{"formula": "the gas-phase dissociative electron attachment e⁻ + ScCl2(NEt2) → ScCl(NEt2) + Cl⁻", "xc": "r2SCAN-D4//ωB97X-D3(BJ)", "remark": "not checked against measurements", "0 K thermochemical threshold energy [eV]": 1.73}
{"formula": "gas-phase dissociative ionization e⁻ + Al(MeCp)Me2 → AlMe2 + MeCp⁺ + 2 e⁻", "xc": "CCSD(T)//ωB97X-D3(BJ)", "remark": "not checked against measurements; a ground state's spin is unsure", "0 K thermochemical threshold energy [eV]": 11.47}
{"formula": "gas-phase dissociative electron attachment e⁻ + Cu(nacnac)(NCMe) → Cu(NCMe) + nacnac⁻", "case": "NCMe: acetonitrile, nacnac: N,N'-dimethyl-2,4-pentanediiminato", "xc": "ωB97M-V//ωB97X-D3(BJ)", "remark": "not checked against measurements", "0 K thermochemical threshold energy [eV]": 2.27}
{"formula": "the gas-phase dissociative electron attachment e⁻ + RhCp(NH3) → Rh(NH3)⁻ (as loosely held pieces) + Cp", "xc": "B2GP-PLYP-D3(BJ)//ωB97X-D3(BJ)", "remark": "not checked against measurements", "0 K thermochemical threshold energy [eV]": 3.14}
{"formula": "gas-phase dissociative electron attachment e⁻ + BMe2(acac) → BMe(acac) + CH3⁻", "case": "acac: acetylacetonato", "xc": "ωB97M-V//ωB97X-D3(BJ)", "remark": "not checked against measurements", "0 K thermochemical threshold energy [eV]": 2.25}
{"formula": "gas-phase dissociative ionization e⁻ + AsCl2(OiPr) → AsCl(OiPr)⁺ + Cl + 2 e⁻", "xc": "r2SCAN-D4//ωB97X-D3(BJ)", "remark": "not checked against measurements", "0 K thermochemical threshold energy [eV]": 10.91}
{"formula": "gas-phase dissociative electron attachment e⁻ + PtHMe(cod) → PtH(cod) + CH3⁻", "case": "cod: 1,5-cyclooctadiene", "xc": "ωB97M-V//ωB97X-D3(BJ)", "remark": "not checked against measurements", "0 K thermochemical threshold energy [eV]": 3.03}
{"formula": "the gas-phase dissociative ionization e⁻ + InMe2(iBu) → InMe(iBu) + CH3⁺ + 2 e⁻", "xc": "CCSD(T)//ωB97X-D3(BJ)", "remark": "not checked against measurements", "0 K thermochemical threshold energy [eV]": 12.53}